Simulation summary

compound  space group  functional  remark  enthalpy of formation [eV per atom]
BaGaH5  F-43m  RPA@r2SCAN  -  -0.29
F6 Mo1 Sb1  R-3  HSE06  doubtful: it relaxed to a cell whose proportions differ from the given one's by over 8%  -2.38
P3 Sn1  Pmm2  RPA@r2SCAN  doubtful: it includes the strain energy of another functional's geometry  0.14
Ba3LaC4  I4/mmm  PBEsol  doubtful: a missing or small moment may come from starting with too little spin, or none  1.13